Calculated properties

* ZrSiC2 (P3m1): MACE-MPA-0 (machine-learned potential) (remark: without LO-TO splitting) highest Γ-point phonon frequency 701 cm⁻¹